| formula | symmetry | system | method | filled surface states above valence top [eV] | empty surface states below conduction bottom [eV] | tensile surface stress averaged over directions [N/m] |
|---|---|---|---|---|---|---|
| RuSbS | P21/c | (010) surface, ending in SbS over Ru | r2SCAN | 0.43 | 0.28 | 0.4 |